Computed values

| Compound | Case | Theory | Remark | Isotropic ¹²⁵Te hyperfine coupling a [MHz] | Axial ¹²⁵Te hyperfine coupling b (A∥ = a + 2b) [MHz] |
|---|---|---|---|---|---|
| c-Si | (Te_Si + V_Si) complex, charge +1, spin 1/2, about Cs symmetry, nucleus: Te with 3 Si at 2.59 to 2.60 Å, part of the defect, 3.74 Å from the atom with the most spin | r2SCAN on HSE06 geometries | the isotropic part lacks core polarization; in a test radical the isotropic part was over 25% off the all-electron value | -168 | 8.13 |